## NbHCl₄···Al(CH₃)₂Cl product complex formed by gas-phase ligand exchange between NbCl₅ and AlH(CH₃)₂, singlet
PBE0-D3(BJ)//ωB97X-D3(BJ) results
remark: not checked against measurements
enthalpy at 298 K relative to the separated reactants: -139.9 kJ/mol

## single aluminum adatom on suspended monolayer WSe₂ (1H polytype) without defects
rev-vdW-DF2 on r2SCAN+rVV10 geometries results
remark: not checked against measurements
barrier to pass through the sheet from where it lands: 2.56 eV

## wurtzite-structure Ga₀.₇₅Sc₀.₂₅N with 12.5% of its cation sites occupied by Y, stress-free, one quasi-random Ga30Sc12Y6N48 cell, uniform polarization reversal through the layered hexagonal structure
r2SCAN+rVV10 results
remark: this method missed its lab check; real films switch at far lower fields
intrinsic coercive field from the path's steepest slope (forward): 18.6 MV/cm
intrinsic coercive field from the path's steepest slope (backward): 18.6 MV/cm

## β-Si3N4(0001) with 6.0 Cl and 6.0 NH per nm², 1.50 nm² cell
HSE06-D3(BJ)//r2SCAN+rVV10 results
remark: one edge is a state of the slab's back
highest occupied level of the slab (relative to vacuum): -7.08 eV
lowest unoccupied level of the slab (relative to vacuum): -2.04 eV

## α-cristobalite SiO₂(101) with 4.9 single Si-OH groups per nm², etch step (*O)3SiH + H2O(g) → (*O)2SiH(OH) + *OH (H2O breaking the Si-O back bond), 1.63 nm² cell
rev-vdW-DF2//r2SCAN+rVV10 results
remark: not checked against measurements
adsorption energy before reaction (negative if bound): -0.63 eV
reaction energy (from the separated reactants to the product): 0.49 eV
reaction energy (from the separated reactants to the product, at the best site found): -0.11 eV

## O vacancy in a stack of monoclinic HfO₂(010) sandwiched between Mo(110) electrodes, 2.2 Å from the electrode's outer plane at interface 2, at a site bonded to 2 Hf + 1 Mo, 9.4×10¹³ per cm²
r²SCAN results
remark: one site in one model; only its sign was checked against measurements
shift of the electron barrier (positive if the effective work function rises): -0.03 eV

## adsorbate-free Cu (111) facet, Cl atom (in Cl2HSi; bonded to Si; one of 2 alike) of reacted SiHCl3 (split into Cl2HSi (on Cu) and Cl (on Cu)), coverage 1.14 per nm²
RPBE ΔSCF on r2SCAN+rVV10 geometries results
remark: not checked against measurements; other products may be lower
core-level Cl 2p3/2 binding-energy shift (relative to Cl bonded to Si in gaseous SiHCl3, after adding the adsorbate-free surface's work function): -2.92 eV

## clean NiSi(010) slab (Miller indices referred to the Pnma cell with b shortest), Cl atom (bonded to Si) of intact adsorbed SiHCl3, coverage 0.89 per nm²
r2SCAN on r2SCAN+rVV10 geometries results
remark: the thin slab distorts; the surface is metastable, as it has a lower form; at best metastable, as a reacted form is lower
Bader charge of Cl (ground state): -0.72 e
Bader charge of Cl (with the core hole, counting its charge): -0.05 e
adsorbate's gain of Bader electrons with the core hole (which overstates the charge transfer): 0.71

## Al(CH₃)₃* → Al(CH₃)₂* + CH₃* on acac-precovered, Al-terminated θ-CuAl₂(001) (1.6 acac/nm²), 1.83 nm² cell, acac: acetylacetonate
r2SCAN+rVV10//rev-vdW-DF2 results
remark: the same calculation in rev-vdW-DF2 missed its lab check on clean surfaces' barriers; it binds differently on the clean surface; the clean surface's cell may differ in width
energy of the transition state less that on the clean surface, both relative to the gas: 0.20 eV

## Ge₃La₂Li₂ [Cmcm], r2SCAN structure, axes a < c < b
HSE06 + Boltzmann transport with a constant relaxation time results
remark: the same calculation in r2SCAN missed its lab check on Hall coefficients for a constant mean free path; a component's sign depends on the scattering that is assumed; so anisotropic that a polycrystal's value can lie far from the mean
ordinary weak-field Hall coefficient at 295 K (negative if electron-like) (field along a): 3.47 ×10⁻¹⁰ m³/C
ordinary weak-field Hall coefficient at 295 K (negative if electron-like) (field along b): 32.9 ×10⁻¹⁰ m³/C
ordinary weak-field Hall coefficient at 295 K (negative if electron-like) (field along c): 60.2 ×10⁻¹⁰ m³/C
ordinary weak-field Hall coefficient at 295 K (negative if electron-like) (averaged over directions): 32.2 ×10⁻¹⁰ m³/C

## low-density amorphous InGaZnO₄ (5.24 g/cm³), In atom (bonded to 5 O; 3.61 Å from the defect) at interstitial H (charge -1; as a hydroxyl; nearest metals Zn at 2.5 Å, In at 2.5 Å, In at 2.6 Å, Zn at 2.6 Å and In at 3.6 Å)
LAK on r2SCAN geometries results
remark: such values missed their lab check, which had only other elements; a learned potential made the glass; metals trap two of the electrons, and in HSE06 such forms are almost never as stable as charge +1; includes a lasting rearrangement of the glass
quadrupole coupling C_Q of ¹¹⁵In: -367 MHz

## vanadium-doped tetragonal Hf₀.₅Zr₀.₅O₂ (P42/nmc), 12.5% of cation sites occupied by V, with compensating vacancies on 3.12% of cation sites, stress-free, one quasi-random Zr14Hf13V4O64 cell
HSE06 on r2SCAN+rVV10 geometries results
remark: the same calculation in r2SCAN+rVV10 missed its lab check; the tetragonal cell is distorted, and is tetragonal only on average
energy relative to the polar Pca21 phase: -32.0 meV per formula unit

## bare W(110), reaction Mo(PhEt)2 → C16H19Mo* + H* (by C-H scission; Mo(PhEt)2 = bis(ethylbenzene)molybdenum) at a full inhibitor layer of 3-hexyne (bound by hexyne → C6H9* + ½ H2; 3.4 per nm²), 1.48 nm² cell, gas at 10 Pa
transition-state theory on r2SCAN+rVV10 results
remark: not checked against measurements; a structure isn't fully relaxed; assumes that the H is carried off; with estimated vibrations
log10 of the net rate per site in s⁻¹, ignoring competing reactions (150 °C): -13.4
log10 of the net rate per site in s⁻¹, ignoring competing reactions (250 °C): -11.4
log10 of the net rate per site in s⁻¹, ignoring competing reactions (350 °C): -10.0

## Si(100)-(2×1):H with one H bonded to each Si of every dimer, band of the antisymmetric C-H stretch of CH3 bonded to Al (4 modes per cell) at the reacting site after the step Si-H* + AlMe3 → Si-AlMe2* + CH4, 1.2 nm² cell
GGA-PBEsol results
remark: not checked against measurements; the product may have lower forms
infrared intensity (per cell, field normal to the surface): 6.7 km/mol

## In-Ga-Zn oxide (amorphous, 4:1:1 metal atomic ratio), In atom (with a share of the trapped electrons; neighbours O at 2.16, 2.23, 2.37 and 2.38 Å; nearest metal In at 2.97 Å; 3.39 Å from the defect) at interstitial H (charge -1; as a hydroxyl; nearest metals In at 2.4 Å, Zn at 2.6 Å, In at 2.8 Å, In at 2.8 Å and In at 3.1 Å)
LAK on r2SCAN geometries results
remark: such values missed their lab check, which had only other elements; a learned potential made the glass; metals trap two of the electrons, and in HSE06 such forms are almost never as stable as charge +1; includes a lasting rearrangement of the glass; the sign means little, as η is near 1
quadrupole coupling C_Q of ¹¹⁵In: -238 MHz
field-gradient asymmetry η: 0.93

## protolytic elimination of HI from MoO₂I₂ + HCl to form MoO₂ClI in the gas phase
r2SCAN-D4//ωB97X-D3(BJ) results
remark: the same calculation in ωB97M-V missed its lab check on activation energies
activation enthalpy at 298 K (from separated reactants, singlet path): 45.4 kJ/mol

## oxygen vacancy in amorphous mixed In–Ga oxide, metal ratio In:Ga = 1:1, 180-atom sample no. 4
r2SCAN + transition-state theory results
remark: a learned potential made the glass; not checked against measurements; corrected for the glass's own relaxation
log10 of the defect's diffusivity in cm²/s (at 100 °C, Fermi level at the conduction band minimum, with trapping at charge 0): -21.8
log10 of the defect's diffusivity in cm²/s (at 200 °C, Fermi level at the conduction band minimum, with trapping at charge 0): -17.5
log10 of the defect's diffusivity in cm²/s (at 300 °C, Fermi level at the conduction band minimum, with trapping at charge 0): -14.6
log10 of the defect's diffusivity in cm²/s (at 400 °C, Fermi level at the conduction band minimum, with trapping at charge 0): -12.7

## gaseous NHF2
PBE0-D3(BJ) results
N-H distance (centre to ligand): 1.026 Å
N-F distance (centre to ligand): 1.381 Å
intrinsic atomic orbital charge on the central N: 0.11 e
Bader charge on the central N: 0.28 e

## HfO₄Si [I4₁/amd], P_O, with the pure elements as reservoirs
rev-vdW-DF2 with HSE06 band edges results
remark: not checked against measurements
formation energy with Fermi level in mid gap: 9.07 eV
most stable charge with Fermi level in mid gap: 0.00 e

## the gas-phase dissociation ZnMe2(NH3) → ZnMe(NH3) + CH3
PBE0-D3(BJ)//ωB97X-D3(BJ) results
remark: not checked against measurements
bond dissociation energy at 0 K: 3.06 eV

## clean (0001) face of Al₂O₃ in the alpha phase, Ti atom (bonded to 4 O, and to 3 O of the surface) of intact adsorbed Ti(OiPr)4, coverage 0.73 per nm²
PBEsol ΔSCF on r2SCAN+rVV10 geometries results
remark: its lab check passed, but had no case like this; its calibration, in a metal, may not carry over; less sure, as electrons probably drifted into a level that the hole pulls down; less sure for a transition metal in a compound
core-level Ti 2p3/2 binding energy (from the vacuum level of the adsorbate-free surface, calibrated to one measured line): 462.99 eV

## a-InZnO (In:Zn = 1:3), O atom (bonded to 2 In and 2 Zn at 2.05 to 2.24 Å), defect-free, quenched sample 3
r2SCAN with semicore states results
remark: such values missed their lab check; a learned potential made the glass
quadrupole coupling C_Q of ¹⁷O: 3.04 MHz

## gaseous Co(acac)2, name: bis(acetylacetonato)cobalt
B2GP-PLYP-D3(BJ)//ωB97X-D3(BJ) results
remark: not checked against measurements; the double hybrid and the other functionals disagree; a ground state's spin is unsure; spin-contaminated; an electronic state is unsure
adiabatic electron affinity: -0.87 eV
anion vertical detachment energy: -0.33 eV

## the gas-phase oxidative addition RhCl(PF3) + H2O → RhH(OH)Cl(PF3)
r2SCAN-D4//ωB97X-D3(BJ) results
remark: the same calculation in ωB97M-V missed its lab check on transition metals' reaction enthalpies; a species has a lower, rearranged form
reaction enthalpy at 298 K: -72.0 kJ/mol

## pre-reaction complex of the gas-phase protolysis BBr₃ + CH₃OH → BBr₂OCH₃ + HBr, singlet
r2SCAN-D4//ωB97X-D3(BJ) results
remark: not checked against measurements
enthalpy at 298 K relative to the separated reactants: -52.7 kJ/mol

## [Ca(NO₃)(H₂O)₆]⁺ cation in water, dodecahedral, singlet, ligand bound by 2 O; ligand, in any protonation state: nitrate
B3LYP-D4/C-PCM with 12 explicit outer waters results
mean bond length from Ca to the ligand's O: 2.569 Å
mean bond length from Ca to water: 2.464 Å
number of hydrogen bonds donated to the outer waters: 11
number of hydrogen bonds accepted from the outer waters: 4

## wurtzite AlN [P63mc], vacancy of N, charge -1
r²SCAN results
remark: such values missed their lab check; the ground state's spin is unsure
initial-state N 1s binding-energy shift from the perfect crystal (mean over 2 atoms 3.0 Å from the defect's centre, the lower in value of 2 sorts there): -0.38 eV
initial-state N 1s binding-energy shift from the perfect crystal (mean over 3 atoms 3.0 Å from the defect's centre, the higher in value of 2 sorts there): -0.28 eV
initial-state N 1s binding-energy shift from the perfect crystal (one atom 3.1 Å from the defect's centre): -0.52 eV
initial-state N 1s binding-energy shift from the perfect crystal (mean over 2 atoms 3.2 Å from the defect's centre, the 3rd highest in value of 3 sorts there): -0.70 eV
initial-state N 1s binding-energy shift from the perfect crystal (mean over 2 atoms 3.2 Å from the defect's centre, the 2nd highest in value of 3 sorts there): -0.59 eV
initial-state N 1s binding-energy shift from the perfect crystal (one atom 3.2 Å from the defect's centre, the highest in value of 3 sorts there): -0.54 eV

## Ru(0001)/a-TaN/Ru(0001) sandwich with a roughly 10 Å melt-quenched TaN layer between hcp Ru electrodes, mean of 3 small samples, listed from the bottom up, close-packed rows parallel
r²SCAN results
remark: this method missed its lab check; a learned potential made the glass
rigid work of separation (at the weakest rigid cut): 4.64 J/m²
relaxed work of separation (at the weakest rigid cut): 2.34 J/m²

## reaction Ru(acac)2(CO)2* → Ru(CH3C(O)CHC(CH2)O)(acac)(CO)2* + H* on Ru(0001) precovered with 15.7 Si per nm², 1.59 nm² cell, acac: acetylacetonate
RPBE//rev-vdW-DF2 results
remark: this method puts whole depositions too far uphill; an adsorbed state may be short-lived; the search may have missed a lower arrangement of the layer
reaction energy (each species adsorbed separately): -0.75 eV

## H_i defect in amorphous In-Ga-Zn oxide, cation ratio In:Ga:Zn = 2:1:3, charge -1, with H bonded to In at 1.75 Å, Zn at 1.83 Å, and 2.39 Å from the nearest O
r²SCAN results
remark: a learned potential made the glass; this method's wavenumbers just missed their lab check
highest harmonic wavenumber of H: 1799 cm-1
Bader charge of H: -0.39 e

## gas-phase dissociation Zr(NMe2)2(OH)2⁺ → Zr(NMe2)(OH)2 + NMe2⁺
ωB97M-V//ωB97X-D3(BJ) results
remark: not checked against measurements; a ground state's spin is unsure; the ion is taken intact, though it has a lower isomer
dissociation energy at 0 K: 5.43 eV

## LiNbO3 [R3c], LiNbO3-type structure, in biaxial tension in (10-10), equal strains in the plane, free along its normal
r²SCAN results
mean in-plane true stress (at 0.8% biaxial strain): 1.94 GPa
mean in-plane true stress (at 2% biaxial strain): 4.55 GPa
mean in-plane true stress (at 4% biaxial strain): 8.12 GPa
mean in-plane true stress (at 5% biaxial strain): 9.36 GPa
mean in-plane true stress (at 6% biaxial strain): 10.1 GPa
mean in-plane true stress (at 6.4% biaxial strain): 10.2 GPa